{"compound": "substitutional nitrogen on the silicon site in the vicinity of the polar-face 4H-SiC/SiO2 interface", "system": "in 4H-SiC, 0.6 Å from C-face SiO2/4H-SiC(000-1) interface 2, site coordinated by 4 C", "method": "HSE06", "remark": "one site in one model; one charge is only metastable; includes a wider rearrangement of the stack; its depth differs with its charge; this method missed its lab check; includes rebonding", "vertical transition level for charge +3 to +2 above the VBM of 4H-SiC [eV]": 0.97, "E_rel (q: +3 → +2, after the vertical transition) [eV]": 2.36, "configuration-coordinate difference ΔQ between the +3 and +2 charge states [amu^½ Å]": 6.7}